Calculated properties

Crystal; Symmetry; System; Theory; Remark; Result
Ca5Mg4Y(1 0 1) slab; P4/mmm; 15.2 Å thin film; hybrid DFT (HSE06); -; density of states within about 0.2 eV of the Fermi level 0.856 states/eV per atom
NbIr; -; slab model of the (101) surface, ca. 9 Å thick, outermost niobium exchanged for vanadium; MGGAC; -; "density of states within about 0.2 eV of the Fermi level 0.751 states/eV per atom; spin polarisation near the Fermi level 1.17 %; largest spin moment on one atom 1.805 μB"
In3Se4; R-3m; nanosheet, N = 2 layers; rVV10; -; density of states within about 0.2 eV of the Fermi level 0.194 states/eV per atom
Sc2ZrPd3(1 1 0) slab; P4/mmm; 9.1 Å thin film; DFT-PBEsol; -; density of states within about 0.2 eV of the Fermi level 0.815 states/eV per atom
Hf2ZnIn; -; slab model of the (110) surface, ca. 8 Å thick, outermost indium exchanged for gallium; DFT (r2SCAN); -; density of states within about 0.2 eV of the Fermi level 0.887 states/eV per atom
NbNi2(0 0 1) slab; Cmcm; 11.0 Å thin film; hybrid DFT (HSE06); -; density of states within about 0.2 eV of the Fermi level 0.435 states/eV per atom
NiAgSe3; C2/m; (010) surface, 5.8 Å film; DFT-PBEsol; -; density of states within about 0.2 eV of the Fermi level 0.378 states/eV per atom
Mg2Pd2Ga3; -; slab model of the (001) surface, thickness ≈ 12 Å, indices referred to the ordered cell, In substituted for the outermost Ga; HSE12s; -; density of states within about 0.2 eV of the Fermi level 0.420 states/eV per atom
Nb6WPt(1 0 0) slab; I4/mmm; 4.6 Å thin film; DFT-PBEsol; -; density of states within about 0.2 eV of the Fermi level 1.220 states/eV per atom
LaY5As6; C2/m; (010) surface, 18.5 Å film; r²SCAN+SOC; -; density of states within about 0.2 eV of the Fermi level 0.176 states/eV per atom
KAu3Sn3(0 0 1) slab; Pmmn; 9.3 Å thin film; DFT (LDA); -; density of states within about 0.2 eV of the Fermi level 0.420 states/eV per atom
LuB12; Fm-3m; (001) surface, 3.7 Å film; DFT (r2SCAN); -; density of states within about 0.2 eV of the Fermi level 0.298 states/eV per atom
ZrTa2Nb3(1 1 0) slab; P4/mmm; 7.0 Å thin film; r²SCAN+SOC; -; density of states within about 0.2 eV of the Fermi level 1.307 states/eV per atom
WMoGe2Si2; P4/mmm; (110) surface, 9.2 Å film; DFT (r2SCAN); -; density of states within about 0.2 eV of the Fermi level 0.508 states/eV per atom
MgTi2C(11-20) slab; P6_3/mmc; 7.7 Å thin film; DFT (r2SCAN); -; density of states within about 0.2 eV of the Fermi level 0.850 states/eV per atom
Sr6RhGa2; P-62m; (10-10) surface, 7.6 Å film; r²SCAN+SOC; -; density of states within about 0.2 eV of the Fermi level 0.866 states/eV per atom
SrCu; -; slab model of the (11-20) surface, ca. 8 Å thick, outermost copper exchanged for gold; DFT (r2SCAN); -; density of states within about 0.2 eV of the Fermi level 0.532 states/eV per atom
TiCoAl(0 0 1) slab; Cmcm; 10.0 Å thin film; DFT-PBEsol; -; density of states within about 0.2 eV of the Fermi level 0.907 states/eV per atom
In6Al7(10-11) slab; R-3m; 14.3 Å thin film; DFT (r2SCAN); -; density of states within about 0.2 eV of the Fermi level 0.439 states/eV per atom
Pd3Ni2; C2/c; -; DFT (r2SCAN); doubtful; density of states within about 0.2 eV of the Fermi level 0.889 states/eV per atom
GdPtP; P-6m2; -; DFT (r2SCAN); -; "density of states within about 0.2 eV of the Fermi level 0.297 states/eV per atom; mean Fermi velocity 5.291 10⁵ m/s; spin polarisation near the Fermi level 7.64 %; largest spin moment on one atom 6.822 μB"
Au5Cu; P4/mmm; -; DFT-PBEsol; -; density of states within about 0.2 eV of the Fermi level 0.269 states/eV per atom
LaRuCoB2(1 0 0) slab; I-4m2; 7.5 Å thin film; BEEF-vdW; -; density of states within about 0.2 eV of the Fermi level 0.547 states/eV per atom
Cu8In(1 1 0) slab; I4/mmm; 11.0 Å thin film; HISS; -; density of states within about 0.2 eV of the Fermi level 0.234 states/eV per atom
dicobalt nitride(1 0 0) slab; Pnnm; 8.4 Å thin film; WC; doubtful: the average over energy may be far from the value at the Fermi level itself, and can even change the other way; density of states within about 0.2 eV of the Fermi level 1.061 states/eV per atom
Zn4Al; R-3m; -; vdW-DF3-opt1; -; density of states within about 0.2 eV of the Fermi level 0.286 states/eV per atom
Sc6GeSe2S3(0 1 0) slab; C2/m; 11.2 Å thin film; HSEsol; -; density of states within about 0.2 eV of the Fermi level 0.365 states/eV per atom
YScPd(0 0 1) slab; Pnma; 4.2 Å thin film; hybrid DFT (HSE06); -; density of states within about 0.2 eV of the Fermi level 0.471 states/eV per atom
Ba2AuCu; Amm2; -; BLYP; -; "density of states within about 0.2 eV of the Fermi level 0.712 states/eV per atom; mean Fermi velocity 4.413 10⁵ m/s"
In8Se(1 1 0) slab; I4/mmm; 16.0 Å thin film; hybrid DFT (HSE06); -; density of states within about 0.2 eV of the Fermi level 0.336 states/eV per atom
MoPt5(10-10) slab; P-62m; 16.6 Å thin film; DFT (r2SCAN); -; density of states within about 0.2 eV of the Fermi level 1.087 states/eV per atom
V3Cr3Ge2(10-10) slab; R32; 5.6 Å thin film; DFT-PBEsol; doubtful; "density of states within about 0.2 eV of the Fermi level 1.065 states/eV per atom; spin polarisation near the Fermi level -3.14 %; largest spin moment on one atom 2.169 μB"